DFT results

formula	space group	system	functional	remark	result
Al$_{3}$InSc$_{2}$As$_{6}$	Pm	-	PET-OMat-S (machine-learned potential)	without LO-TO splitting	highest zone-center phonon 261 cm-1
AuYTe$_{2}$	R-3m	-	HSE	-	lowest optical phonon at the zone centre (negative if imaginary) 45.28 cm⁻¹
Sn$_{4}$AgCdMg$_{2}$Sr$_{2}$	C222	-	GGA-PBEsol	-	longitudinal speed of sound in a polycrystal 3.582 km/s; transverse speed of sound in a polycrystal 1.874 km/s; elastic Debye temperature 209.2 K
MoAl2	P2/m	-	r²SCAN	-	density of states within about 0.2 eV of the Fermi level 0.645 states/eV per atom; Drude plasma energy (mean over directions) 4.620 eV; resistivity times mean free path, ρλ (mean over directions) 11.16 10⁻¹⁶ Ω m²
SnHfS$_{2}$Se$_{2}$	P-3m1	-1.5% biaxial strain in the (0001) plane, other dimensions held	rev-vdW-DF2	-	energy relative to the unstrained cell 5.171 meV/atom; mean in-plane stress, positive in tension -2.171 GPa
Zr$_{5}$NbN$_{6}$	P4/mmm	-	GGA-PBEsol	-	lowest optical phonon at the zone centre (negative if imaginary) 91.97 cm⁻¹
AgMgCuS2	Pccm	at 1.5 GPa	HSE	without LO-TO splitting	highest zone-center phonon 390 cm-1
NbMg$_{3}$SbO$_{8}$	R3m	-	r2SCAN+D3(BJ)	-	mean electronic relative permittivity 3.402; long-wavelength refractive index (mean over directions) 1.845; birefringence (extraordinary less ordinary index) 0.043
ThRbCsGeS$_{4}$	P2/m	-	r²SCAN	-	hole mass (harmonic mean over directions) 0.668 m_e
antifluorite Li$_{2}$O	-	+1.5% uniaxial strain along [001]	PET-OMAD-S (machine-learned potential)	-	lowest optical phonon at the zone centre (negative if imaginary) 431.6 cm⁻¹
Bi$_{2}$ZnCaBa	Cmc2$_{1}$	-	r²SCAN	-	formation energy -0.88 eV/atom
ordered Mg$_{0.75}$Zn$_{0.25}$Te	I-42m	-	r²SCAN	-	static dielectric constant 8.0
ω-Zr	-	-	GGA-PBEsol	-	lowest optical phonon at the zone centre (negative if imaginary) 67.63 cm⁻¹
AlNaS$_{2}$	R-3m	on the lattice of AgAlS2	AM05	-	calculated smallest direct gap 1.961 eV
Pb$_{2}$KRbS$_{3}$	Cm	-	WC	-	formation energy -0.77 eV/atom
In2AlP2As	P-3m1	-	PET-OMAD-S (machine-learned potential)	-	volume 19.5 Å³/atom